{"compound": "wurtzite gallium mononitride", "space_group": "P63mc", "system": "Tc incorporated on the Ga sublattice, in its lowest form at each charge", "method": "DFT-r2SCAN", "remark": "not checked against measurements", "relaxation volume (charge +2, Fermi level at the valence band top) [Å³]": 5.3, "relaxation volume (charge +2, Fermi level at the conduction band bottom) [Å³]": 16.7, "slope of the formation energy with tensile biaxial strain in the (001) plane (charge +2, Fermi level at the valence band top) [meV/%]": -177, "slope of the formation energy with tensile strain under uniaxial stress along [100] (charge +2, Fermi level at the valence band top) [meV/%]": -60}
{"compound": "underdense amorphous InGaZnO4 of density 4.75 g/cm³", "system": "In atom (bonded to 5 O; 3.88 Å from the defect) at an O vacancy holding one H (charge +1; as H on metal; the missing O was bonded to 2 In, 1 Ga and 1 Zn; nearest metals Zn at 2.1 Å, Ga at 2.2 Å, In at 2.6 Å, In at 2.7 Å and Ga at 3.3 Å)", "method": "DFT-r2SCAN", "remark": "not checked against measurements; a learned potential made the glass; without the cell's charged background, about 0.2 eV higher per unit of positive charge; with the core hole its sign may differ", "initial-state In 1s binding-energy shift (relative to its element's mean in the defect-free film) [eV]": -0.15, "initial-state In 1s binding-energy shift (relative to the same atom without the defect) [eV]": 0.12}